First-principles data

When cubic CoIr7 (No. 225) is calculated with DFT-PBEsol, the compression modulus is 319 GPa.